Calculated properties

Q: What does r2SCAN + Landauer transport give for the Mn-decorated Σ3(112)/[11̄0] STGB in fcc-Ir (substituting for Ir, 2.76 solute atoms per nm²) (remark: this method missed its lab check on pure metals' clean boundaries; what a magnetic solute adds depends strongly on the functional; may not be converged)?
A: The Δγ_GB (specific resistance change from the clean GB) is 0.137 fΩ m², the Sharvin-corrected specific resistance is 0.711 fΩ m², the mean electron reflectivity is 58.7 % and the Landauer conductance divided by cross-sectional area is 0.8255 ×10¹⁵ S/m².

Task: estimate the PBEsol + Landauer transport result for Ag at the Σ9 (114)[1-10] symmetric tilt grain boundary in fcc Cu (substituting for Cu, 3.69 solute atoms per nm²) (remark: the same calculation in r2SCAN missed its lab check on pure metals' clean boundaries; a lower structure may exist; may not be converged).
Answer: Δγ_GB (specific resistance change from the clean GB) 0.015 fΩ m², Sharvin-corrected specific resistance 0.133 fΩ m², mean electron reflectivity 13.1 % and Landauer conductance divided by cross-sectional area 0.9869 ×10¹⁵ S/m²

Task: estimate the r2SCAN + Landauer transport result for B at the Σ3 symmetric tilt GB (coherent twin, plane (112), axis [11̄0]) in bcc W (interstitial, 8.13 solute atoms per nm²) (remark: this method missed its lab check on pure metals' clean boundaries; may not be converged).
Answer: Δγ_GB (specific resistance change from the clean GB) 0.306 fΩ m², Sharvin-corrected specific resistance 1.30 fΩ m², mean electron reflectivity 52.2 % and Landauer conductance divided by cross-sectional area 0.4008 ×10¹⁵ S/m²